Computed values

* WIn2BiO8 in Cmmm, orthorhombic: DFT (PBEsol) ΔE_f -1.7 eV/atom
* La2CP3 in Imm2, orthorhombic: MS0 ΔE_f -0.7 eV/atom